Computed values

LaLiMo<sub>2</sub>O<sub>8</sub> (No. 82), at 8 GPa
functional: GGA-PBEsol
cell parameter a: 5.137 Å
c-axis length: 10.84 Å
density: 5.409 g/cm^3
mean nearest-neighbour distance: 1.871 Å
shortest O–neighbor distance in the first coordination shell: 1.772 Å
maximum first-shell bond length around oxygen: 1.780 Å